Simulation summary

compound, symmetry, case, theory, strain energy [meV per atom], uniaxial tensile stress (negative in compression) [GPa]
monoclinic SnSi2O6, C2, "-1.5% [100] uniaxial strain, lateral dimensions fixed", MACE-MPA-0 (machine-learned potential), 0.622, -0.892
rhombohedral ordered Sn0.125Si0.875C, R3m, uniaxial [11-20] strain of +2%, PET-OMAD-S (machine-learned potential), 5.096, 7.391